Calculated properties

gaseous CH3CO, name: acetyl radical by ωB97M-V without VV10//ωB97X-D3(BJ) -> dipole moment 2.57 D
OH⁻-induced Si–Si cleavage of SiF3-Si(SiH3)3 in water (cluster model for Si), 3 extra explicit H2O, [etchant] = 1 M, associative pathway by ωB97M-V/SMD//B3LYP-D4 (remark: this method missed its lab check) -> free energy of the pre-reaction complex with respect to the isolated reactants at 25 °C 40.6 kJ mol⁻¹, free energy of intermediate 1 (adduct) at 25 °C with respect to the separated reactants -75.9 kJ mol⁻¹, Gibbs free energy ΔG at 25 °C of the second transition state, in which the Si–Si bond breaks, referenced to infinitely separated reactants -39.7 kJ mol⁻¹, ΔG(IM2) relative to isolated reactants (bond cleaved, new group on central atom, T = 25 °C) -49.8 kJ mol⁻¹, Gibbs free energy of intermediate 3 (bond cleaved, new group on the central atom) relative to the separated reactants at 25 °C -36.2 kJ mol⁻¹, G(TS4) − G(separated reactants) for H transfer at 25 °C -30.1 kJ mol⁻¹
dissociative electron attachment to gas-phase WO2Cl yielding WO2⁻ + Cl by CCSD(T)//ωB97X-D3(BJ) (remark: not checked against measurements; some of this molecule's thresholds have a large triples correction; spin-contaminated) -> thermochemical threshold E_th(0 K) 2.69 eV
CH3I(ads) → CH3(ads) + I(ads) on the Rh(111) surface by harmonic transition-state theory on optB88-vdW//rev-vdW-DF2 (remark: the same calculation in rev-vdW-DF2 missed its lab check on barriers) -> log10 of the rate constant of the forward reaction in s⁻¹ at 200 °C 8.4, log10 of the rate constant of the forward reaction in s⁻¹ at 300 °C 9.1, log10 of the rate constant of the forward reaction in s⁻¹ at 400 °C 9.5, log10 k_b (s⁻¹ per site, unit coverages) at 300 °C -1.7, log10 of the reactive sticking coefficient at 300 °C 0.0
α-cristobalite SiO2(101) with 4.9 single silanols per nm², etch step (*CH2)(*O)2SiF + H(g) → (*O)2SiF• + *CH3 (H• breaking the Si-C back bond, from the C side; CH2 in place of one of the site's O neighbours), 1.63 nm² cell by ωB97M-V//r2SCAN+rVV10 (remark: r2SCAN+rVV10 missed its lab check on barriers; semilocal DFT tends to lower or remove radicals' barriers) -> E_a from the adsorbed state 1.45 eV, transition-state energy relative to the separated reactants 1.50 eV, overall activation energy, taken as the largest climb from any state to a later one 1.50 eV
gas-phase ion-pair formation e⁻ + BCl3(NHMe2) → BCl2(NHMe2)⁺ + Cl⁻ + e⁻ by PBE0-D3(BJ)//ωB97X-D3(BJ) (remark: not checked against measurements) -> thermochemical threshold E_th(0 K) 6.65 eV
cubic boron monoarsenide, copper atom occupying a boron lattice site by HSE06 -> distance between Cu and its nearest neighbor As in the +1 charge state 2.23 Å, off-centre displacement of the Cu atom at charge +1 0.07 Å, distance between Cu and its nearest neighbor As in the 0 charge state 2.21 Å, off-centre displacement of the Cu atom at charge 0 0.05 Å, distance between Cu and its nearest neighbor As in the -1 charge state 2.20 Å, off-centre displacement of the Cu atom at charge -1 0.05 Å
amorphous InGaZnO4 of low density (5.53 g/cm³), O atom (of a hydroxyl; neighbours Ga at 1.95 Å (which has 4 O), Ga at 2.17 Å (5 O), Zn at 2.20 Å (5 O); H at 0.976 Å; 0.98 Å from the defect) at interstitial H (charge +1; as a hydroxyl; nearest metals Ga at 2.4 Å, Ga at 2.6 Å, Zn at 2.6 Å, Zn at 2.9 Å and Ga at 3.0 Å) by LAK with a full core hole on r2SCAN geometries (remark: such values missed their lab check; a learned potential made the glass) -> E_onset(with defect) − E_onset(without defect) for the same atom's O K-edge absorption 1.42 eV, defect-induced shift of the same atom's O K-edge absorption centroid 0.62 eV
one F atom replacing one O atom in a-In2O3, on a threefold-coordinated O site with In neighbors at 2.09, 2.14 and 2.17 Å in the pristine host by HSE06 (relaxed in HSE06) (remark: a learned potential made the glass; not checked against measurements; one site in one model) -> reaction energy for filling the oxygen vacancy with ½F2 (charge state +2 → +1, Fermi level at the CBM, negative if favorable) -3.16 eV
surface reaction SiH3SiH2SiH2(a) → SiH3SiH2(a) + SiH2(a) on Si-terminated MnP-structured RhSi(011) (axes b < a < c) by optB88-vdW//rev-vdW-DF2 (remark: the same calculation in rev-vdW-DF2 missed its lab check; the saddle has no imaginary mode on a rigid slab) -> activation barrier relative to the adsorbed reactant 0.47 eV
Al(CH2CHCH2)(C2H5)2 adsorbed on Al/Ni-terminated NiAl(110) by detailed balance with unit sticking on optB88-vdW//rev-vdW-DF2 (remark: the same calculation in rev-vdW-DF2 missed its lab check on binding energies) -> log10 of the desorption rate constant in s⁻¹ at 200 °C 3.2, log10 of the desorption rate constant in s⁻¹ at 300 °C 5.8, log10 of the desorption rate constant in s⁻¹ at 400 °C 7.7
SiMeCl3 adsorbed on Si(100)-(2×1), with one Cl on each dimer atom, molecular adsorption, coverage 0.85 nm⁻² by r2SCAN+rVV10 -> adsorbate net charge from Bader analysis 0.00 e, vacuum level shift ΔE_vac due to adsorption 0.23 eV
CHCF(ads) → CCF(ads) + H(ads) on the Ir(111) surface by rev-vdW-DF2 (remark: not checked against measurements) -> energy of reaction with all species adsorbed separately 0.77 eV
sinoite (disilicon dinitride oxide), oxygen-vacancy pair (O_N–V_N), charge +1, spin 1/2, about C1 symmetry, nucleus: Si with 1 O at 1.62 Å and 2 N at 1.71 to 1.73 Å, 3.31 Å from the atom with the most spin by DD-PBE0 on HSE06 geometries (remark: this charge is never the stable one) -> Voronoi spin population of the atom 0.161 electrons
Cl at an interstitial site in amorphous In-Zn oxide (In:Zn = 2:1 at. ratio), at a site where it rests at charge -1 as a chloride ion, with Cl bonded to Zn at 2.41 Å, Zn at 2.56 Å, In at 2.70 Å, In at 2.72 Å, In at 2.97 Å, Fermi level at the conduction band minimum, against ½Cl2 by DD-PBE0 (remark: a learned potential made the glass; not checked against measurements; one site in one model) -> formation energy at charge -1 -0.43 eV
the gas-phase ion-pair formation e⁻ + IrCp(CO)(NMe3) → IrCp(NMe3)⁻ (rearranged) + CO⁺ + e⁻ by r2SCAN-D4//ωB97X-D3(BJ) (remark: not checked against measurements) -> thermochemical threshold E_th(0 K) 16.68 eV